Simulation summary

γ-InSe (R3m) with As on 3.12% of the Se sites (5.3×10²⁰ cm⁻³), bulk layered crystal, periodic array of neutral dopants, site beside 3 In (in its layer's lower half, along z), at the undoped r2SCAN+rVV10 lattice, site symmetry 3m, no spin-orbit coupling | HSE06 on r²SCAN+rVV10 geometries (remark: not checked against measurements; another form is close in energy, and other methods may prefer it) | unfolded spectral weight at the Fermi wave vector k_F 65 % | As contribution to the band at the Fermi level 15 % | projected weight of the undoped band on the atom to be replaced, at the Fermi surface 2.2 %
BP (F-43m) with C on 1.56% of the B sites (6.7×10²⁰ cm⁻³), periodic array of neutral dopants, at the undoped r2SCAN lattice, no spin-orbit coupling | TASK on r²SCAN geometries (remark: not checked against measurements) | unfolded spectral weight at the Fermi wave vector k_F 62 % | C contribution to the band at the Fermi level 7.1 % | projected weight of the undoped band on the atom to be replaced, at the Fermi surface 0.6 %
2H-stacked WS2 (P63/mmc) in which nitrogen substitutes for 1% of the sulfur atoms (impurity density 3.7×10²⁰ cm⁻³), bulk layered material, ordered neutral dopants, lattice constants fixed at pristine r2SCAN+rVV10 values, SOC neglected | LAK on r²SCAN+rVV10 geometries (remark: not checked against measurements) | unfolded spectral weight at the Fermi wave vector k_F 57 % | N contribution to the band at the Fermi level 8.1 % | projected weight of the undoped band on the atom to be replaced, at the Fermi surface 0.3 %
2H-stacked MoSe2 (P63/mmc) in which phosphorus substitutes for 1% of the selenium atoms (impurity density 3.2×10²⁰ cm⁻³), bulk layered material, ordered neutral dopants, lattice constants fixed at pristine r2SCAN+rVV10 values, SOC neglected | r²SCAN on r²SCAN+rVV10 geometries (remark: not checked against measurements) | unfolded spectral weight at the Fermi wave vector k_F 61 % | P contribution to the band at the Fermi level 7.8 % | projected weight of the undoped band on the atom to be replaced, at the Fermi surface 0.3 %
Sn-substituted GaAs (F-43m, 3.12% Sn occupancy on the As site, 6.9×10²⁰ cm⁻³), periodic neutral impurities, r2SCAN lattice of the undoped host, spin-orbit coupling neglected | r2SCAN (remark: not checked against measurements) | unfolded spectral weight at the Fermi wave vector k_F 67 % | Sn contribution to the band at the Fermi level 14 % | projected weight of the undoped band on the atom to be replaced, at the Fermi surface 2.3 %